According to HSE06 hybrid DFT, a B-for-C substitution next to a missing Si atom in 4H-SiC (at h-C and h-Si lattice sites, total magnetization 0 μB for q = +1 and 1 μB for q = 0) (remark: one charge is never the lowest (negative U); the same atoms are lower as another defect; the spin is unsure; it has rearranged away from the named sites; such values missed their lab check) has an emission width at 0 K (hole capture at charge 0) of 0.39 eV.